Calculated properties

When gaseous SbH2(NiPr2) (name: (diisopropylamido)dihydridoantimony) is calculated with CCSD(T)//ωB97X-D3(BJ) (remark: not checked against measurements), the VIE is 7.79 eV. We ran r2SCAN-D4//ωB97X-D3(BJ) on gaseous TiCl3(hmds) (name: (bis(trimethylsilyl)amido)trichlorotitanium) (remark: not checked against measurements) and found that its VIE is 8.88 eV, its adiabatic IP is 8.50 eV, its EA_vert is 1.29 eV, its electron affinity E(optimized neutral) − E(optimized anion) is 2.05 eV and its anion vertical electron detachment energy (VEDE) is 2.46 eV. When gaseous CoCp(CO)(CNMe) (name: carbonyl(cyclopentadienyl)(methyl isocyanide)cobalt) is calculated with r2SCAN-D4//ωB97X-D3(BJ) (remark: the double hybrid and the other functionals disagree), the VIE is 6.51 eV. We ran CCSD(T)//ωB97X-D3(BJ) on gaseous WFCl4 (name: tetrachlorofluorotungsten) (remark: not checked against measurements) and found that its VIE is 8.88 eV, its adiabatic IP is 8.66 eV, its EA_vert is 2.96 eV, its electron affinity E(optimized neutral) − E(optimized anion) is 3.29 eV and its anion vertical electron detachment energy (VEDE) is 3.54 eV.